| formula | symmetry | method | reflectance at 450 nm [%] | reflectance at 550 nm [%] | reflectance at 633 nm [%] | reflectance at 650 nm [%] |
|---|---|---|---|---|---|---|
| Ti3Nb2Pt | Cmmm | r2SCAN | 56 | 61 | 61 | 62 |
| InHf2B | #166 | r2SCAN | 47 | 47 | 46 | 46 |
| Zn3Au4Sc2 | #12 | r2SCAN | 47 | 57 | 62 | 64 |
| Pt2RuV | #123 | r2SCAN | 71 | 66 | 67 | 66 |
| Zn2CuNiLa | #44 | r2SCAN | 61 | 64 | 67 | 67 |
| Zn6Au4Y | #187 | r2SCAN | 68 | 71 | 74 | 74 |
| Mg3Y2Ca | #123 | r2SCAN | 54 | 53 | 54 | 54 |
| SrIr2GeSi | P4/nmm | r2SCAN | 48 | 50 | 60 | 61 |
| MgRhBi | F-43m | r2SCAN | 34 | 46 | 49 | 49 |
| Mn3V2Ta | #123 | r2SCAN | 53 | 57 | 55 | 56 |
| AuPt2Mg4 | #166 | r2SCAN | 63 | 66 | 71 | 72 |
| Nb2AuAgS4 | #164 | r2SCAN | 30 | 36 | 42 | 43 |
| SnPtV6 | #200 | r2SCAN | 60 | 63 | 63 | 63 |
| Al3IrBa | #221 | r2SCAN | 51 | 44 | 41 | 40 |
| Bi5NiBa2 | #107 | r2SCAN+rVV10 | 49 | 57 | 62 | 62 |
| Rh5Sc2GeB2 | #127 | r2SCAN | 45 | 50 | 48 | 48 |